Calculations on Sc2YLuO6 (P4/mmm, No. 123) with PBE yield a calculated smallest valence-to-conduction band gap at the same k-point of 2.553 eV. Calculations on TaScCa2O6 (Pmm2, No. 25) with PBEsol yield a calculated smallest valence-to-conduction band gap at the same k-point of 3.053 eV. With r2SCAN, we obtain for BaCd2S3 (Cmmm) (at 1 GPa) (remark: doubtful: the gap is so narrow that the bands may be crossed or inverted) a calculated smallest valence-to-conduction band gap at the same k-point of 0.809 eV. Calculations on MoWTe4 (P-3m1, No. 164) with LDA yield a calculated smallest valence-to-conduction band gap at the same k-point of 0.817 eV.